DFT results

With r²SCAN+rVV10, we obtain for W_Mg in magnesium sesquicarbide (Mg2C3) in C2/m, #12 (sublattice concentration 1/16) a substitution energy of 3.21 eV.